crystal, symmetry, system, functional, result
Mn2CoSi, F-43m, on the lattice of Mn2CoZn, r2SCAN+rVV10, calculated bandgap energy 0.0 eV
Na2GeSSe2, Cmc21, -, r2SCAN, me* 0.44 m0